{"compound": "triclinic SrCa3Rh intermetallic", "space_group": "P-1, #2", "method": "MACE-MPA-0 (machine-learned potential)", "bulk modulus [GPa]": 22}
{"compound": "Au4GeBi2", "space_group": "P21/m", "system": "(110) surface, 9.0 Å film", "method": "PBEsol", "mean distance to the nearest neighbour [Å]": 2.699, "distance between the film's outermost nuclei [Å]": 7.518, "shortest distance between two atoms [Å]": 2.596}
{"compound": "orthorhombic cesium zinc silicide Cs2ZnSi", "space_group": "Cmcm, #63", "system": "Cu_{i}^{0}, 32-atom host supercell, chemical potentials taken from the elemental phases", "method": "PBEsol+D3(BJ)", "remark": "doubtful: it includes the strain energy of another functional's geometry", "formation energy [eV]": 1.5}
{"compound": "orthorhombic Rb3S2Se2Ta", "space_group": "Fmm2, #42", "method": "PBEsol", "hole mass (harmonic mean over directions) [m_e]": 1.279, "shear modulus (Hill average) [GPa]": 6.43, "Young's modulus (Hill average) [GPa]": 17.09, "Poisson's ratio (Hill average)": 0.329, "longitudinal speed of sound in a polycrystal [km/s]": 2.481, "transverse speed of sound in a polycrystal [km/s]": 1.253}
{"compound": "rhombohedral calcium magnesium titanium oxide CaMgTi2O6", "space_group": "R3, #146", "system": "Ag_{Mg}, 1-in-4 replacement", "method": "r2SCAN+D3(BJ)-ATM", "net spin moment of the cell [μB]": 1, "largest spin moment on one atom [μB]": 0.432}
{"compound": "graphite (carbon)", "space_group": "P63/mmc, #194", "method": "PBEsol", "theoretical gap between filled and empty levels [eV]": 0.000}
{"compound": "rhombohedral BaMgPdAl intermetallic", "space_group": "R3m, #160", "system": "(11-20) surface plane, thickness t = 11.2 Å", "method": "r2SCAN", "density of states within about 0.2 eV of the Fermi level [states/eV per atom]": 0.721}
{"compound": "monoclinic YNiZn3 intermetallic", "space_group": "P21/m, #11", "method": "r2SCAN", "bulk modulus [GPa]": 89}
{"compound": "tetragonal ordered Zr0.75Ti0.25N", "space_group": "I4/mmm, #139", "method": "r2SCAN+SOC", "volume [Å³ per atom]": 12}
{"compound": "PbF3", "system": "(001) film, about 9 Å thick, with Br for the outermost F", "method": "HISS", "theoretical smallest direct gap [eV]": 3.929}
{"compound": "rhombohedral indium aluminum selenide InAlSe3", "space_group": "R3m, #160", "system": "2D form, 1 ML", "method": "LDA+SOC", "remark": "doubtful", "ionization potential [eV]": 6.3}
{"compound": "monoclinic lead cadmium iodide PbCdI4", "space_group": "C2/m, #12", "system": "2D form, 1 ML", "method": "LDA", "electron affinity [eV]": 4.2}
{"compound": "orthorhombic barium lead fluoride Ba2PbF6(1 0 0) surface", "space_group": "Immm, #71", "system": "thickness t = 8.6 Å", "method": "HSE06", "mean distance to the nearest neighbour [Å]": 2.504, "distance between the film's outermost nuclei [Å]": 6.353, "shortest distance between two atoms [Å]": 2.332}
{"compound": "tetragonal WCo2Ga intermetallic", "space_group": "P4/mmm, #123", "method": "r2SCAN", "lattice constant a [Å]": 2.703, "lattice constant c [Å]": 6.637}
{"compound": "monoclinic ordered In0.5Ga0.5S0.5Se0.5", "space_group": "Cm, #8", "system": "2D form, 2-layer-thick film", "method": "rev-vdW-DF2", "mean electron effective mass [electron masses]": 0.34}
{"compound": "rhombohedral bismuth sulfide Bi3S4", "space_group": "R-3m, #166", "system": "2D form, 1 ML", "method": "r2SCAN+D3(BJ)", "formation energy [eV per atom]": -0.3}
{"compound": "orthorhombic CN", "space_group": "Pnnm, #58", "method": "HSE06", "theoretical widest gap near the Fermi level [eV]": 5.225, "theoretical gap between filled and empty levels [eV]": 5.225}
{"compound": "cubic potassium titanium ruthenium oxide K2TiRuO6", "space_group": "Fm-3m, #225", "system": "V_{Ti}^{0}, 40-atom host supercell, chemical potentials taken from the elemental phases", "method": "r2SCAN", "formation energy [eV]": 11.1}
{"compound": "tetragonal titanium gallium antimonide Ti5GaSb2", "space_group": "I4/mcm, #140", "method": "PBEsol", "density of states within about 0.4 eV of the Fermi level [states/eV per atom]": 0.905}
{"compound": "CsAu2P", "space_group": "Cmcm", "system": "(110) surface, 8.7 Å film", "method": "HSE12", "theoretical band gap [eV]": 1.5}
{"compound": "hexagonal hafnium indium antimonide Hf10In3Sb3", "space_group": "P-62m, #189", "system": "Ga_{In}, 1-in-6 replacement", "method": "PBEsol", "density of states within about 0.4 eV of the Fermi level [states/eV per atom]": 0.623}
{"compound": "indium aluminum sulfide InAlS3", "system": "P_{S} (site 1 of 3) in a sheet, 1-in-24 replacement", "method": "HISS", "theoretical widest gap near the Fermi level [eV]": 2.314, "theoretical gap between filled and empty levels [eV]": 2.314, "net spin moment of the cell [μB]": 1, "largest spin moment on one atom [μB]": 0.502}
{"compound": "tetragonal calcium scandium selenide CaScSe2", "space_group": "P4/nmm, #129", "system": "V_{Se}^{0} (next to 5 Ca and 1 Sc), simulation box of 32 atoms", "method": "PBEsol", "density of states within about 0.4 eV of the Fermi level [states/eV per atom]": 0.410}
{"compound": "monoclinic CaPdAu intermetallic", "space_group": "C2/m, #12", "system": "V_{Pd}^{0}, 36-atom host supercell, chemical potentials taken from the elemental phases", "method": "HSE06", "remark": "doubtful: it includes the strain energy of another functional's geometry", "formation energy [eV]": 1.9}
{"compound": "tetragonal lithium palladium hydride LiPdH(1 1 0) surface", "space_group": "P4/mmm, #123", "system": "thickness t = 21.4 Å", "method": "r2SCAN+SOC", "work function [eV]": 3.3}
{"compound": "tetragonal Co2Cu2Al intermetallic", "space_group": "I4/mmm, #139", "method": "EAM (force field)", "remark": "without LO-TO splitting", "highest zone-center phonon frequency [cm⁻¹]": 301}
{"compound": "karelianite (vanadium sesquioxide)", "system": "(11-20) surface plane, thickness t = 7.2 Å", "method": "r2SCAN+D3(BJ)", "net magnetic moment [μB per atom]": 0.8}
{"compound": "rhombohedral lanthanum bismuth iron oxide La2BiFeO6", "space_group": "R3, #146", "system": "Bi_{La}^{0} (site 2 of 2), simulation box of 30 atoms", "method": "HSE06", "theoretical widest gap near the Fermi level [eV]": 2.823, "theoretical gap between filled and empty levels [eV]": 2.823, "net spin moment of the cell [μB]": 15, "largest spin moment on one atom [μB]": 4.196}
{"compound": "Zr12AlIn5N6", "space_group": "P-62m", "method": "HSE06", "theoretical band gap [eV]": 0.0}
{"compound": "trigonal hafnium vanadium nitride Hf2VN3", "space_group": "P-3m1, #164", "method": "PBEsol+DMFT", "largest lasting moment of a d shell in the paramagnet [μB]": 1.711, "largest instantaneous moment of a d shell [μB]": 2.300}
{"compound": "rhombohedral AgCNO", "space_group": "R-3, #148", "system": "V_{C}^{0}, simulation box of 24 atoms", "method": "vdW-DF-cx", "net spin moment of the cell [μB]": 2, "largest spin moment on one atom [μB]": 0.928}
{"compound": "orthorhombic Al4CO4 (aluminum tetraoxycarbide)", "space_group": "Cmc21, #36", "system": "Co_{Al} (site 3 of 3), 1-in-16 replacement", "method": "HSE06", "theoretical widest gap near the Fermi level [eV]": 2.615, "theoretical gap between filled and empty levels [eV]": 2.615, "net spin moment of the cell [μB]": 4, "largest spin moment on one atom [μB]": 2.864}